{"compound": "cubic CdTe(110)/cubic Si(111), lattice match 4", "method": "r²SCAN+rVV10 with HSE06 band edges", "VBM of the film relative to the substrate [eV]": -0.543, "CBM of the film relative to the substrate [eV]": -0.368, "experimental value": "the interface of Si with CdTe: valence band offset 0.75 eV (Si's edge is the higher, photoemission), conduction band offset 0.42 eV (in size, amorphous Si on cleaved CdTe, photoemission)"}
{"compound": "F-43m AlAs(111)A on P-3m1 La2O3(0001)", "method": "r²SCAN+rVV10", "work of separation per unit area [J/m^2]": 1.85, "shortest nearest-neighbour distance across the interface [Å]": 1.84, "interface dipole [eV]": 1.76}
{"compound": "B2 CaO", "method": "an optimally tuned hybrid", "calculated band gap [eV]": 5.28, "experimental value": "CaO (Fm-3m): band gap 6.9 eV (direct, from optical data)"}
{"compound": "Si0.1875Ge0.8125/Si0.59375Ge0.40625 on Si0.625Ge0.375(001)", "method": "HSE06 with spin–orbit coupling", "CBM of the second layer relative to the first layer [eV]": -0.189, "VBM of the first layer relative to the second layer [eV]": 0.420, "calculated bandgap of the first layer [eV]": 0.753, "calculated bandgap of the second layer [eV]": 0.984}
{"compound": "R3m InSe(0001) on Fm-3m CaS(100)", "method": "r²SCAN+rVV10", "work of separation per unit area [J/m^2]": 0.270, "shortest nearest-neighbour distance across the interface [Å]": 3.44, "interface dipole [eV]": 0.175}
{"compound": "cubic ZrN(100) on orthorhombic BaSiO3(001)", "method": "r²SCAN+rVV10", "shortest nearest-neighbour distance across the interface [Å]": 2.31, "interface dipole [eV]": 2.16}
{"compound": "2D heterostructure CdPSe3/BiOBr", "method": "r²SCAN+rVV10 with HSE06 band edges", "CBM of the top layer relative to the bottom layer [eV]": 0.988}
{"compound": "NaCl-type LiH(100)/cubic Si(100)", "method": "r²SCAN+rVV10 with HSE06 band edges", "VBM of the film relative to the substrate [eV]": -1.70, "CBM of the film relative to the substrate [eV]": 1.15}
{"compound": "Im-3m W(110) on Fm-3m TaN(100), fit 2", "method": "r²SCAN+rVV10", "work of separation per unit area [J/m^2]": 3.89, "shortest nearest-neighbour distance across the interface [Å]": 2.31, "work function of the film minus that of the substrate [eV]": 1.95}
{"compound": "2D heterostructure YOI/BiITe", "method": "r²SCAN+rVV10", "Eb [meV/Å²]": 10.6, "d_interlayer [Å]": 3.82, "interface dipole [eV]": -0.0792}
{"compound": "cubic InP(111)A on trigonal CaCd2P2(0001), lattice match 2", "method": "r²SCAN+rVV10", "work of separation per unit area [J/m^2]": 1.13, "shortest nearest-neighbour distance across the interface [Å]": 2.56, "interface dipole [eV]": 0.648}
{"compound": "rhombohedral NiTiO3(0001)/trigonal BaMg2P2(0001)", "method": "r²SCAN+rVV10 with HSE06 band edges", "VBM of the film relative to the substrate [eV]": -2.39, "CBM of the film relative to the substrate [eV]": 0.0193}
{"compound": "monoclinic AlNbO4", "space_group": "C2/m", "method": "r2SCAN", "calculated direct gap Eg^dir [eV]": 4.27}
{"compound": "single-layer InSe in contact with Ag(100)", "method": "r²SCAN+rVV10", "unrelaxed W_sep [J/m^2]": 0.590, "out-of-plane spacing between the 2D layer and the electrode [Å]": 2.62, "work function Φ of the contact [eV]": 4.31, "vacuum level (VL) shift due to the added sheet [eV]": -0.0726}
{"compound": "γ-Sr2GeSe4(010) on half-Heusler LiAlGe(110)", "method": "r²SCAN+rVV10", "work of separation per unit area [J/m^2]": 0.721, "shortest nearest-neighbour distance across the interface [Å]": 2.58, "interface dipole [eV]": -1.63}
{"compound": "P-3m1 CaMg2Sb2(0001) on F-43m AgI(111)B", "method": "r²SCAN+rVV10 with HSE06 band edges", "VBM of the film relative to the substrate [eV]": 1.97, "CBM of the film relative to the substrate [eV]": 0.871}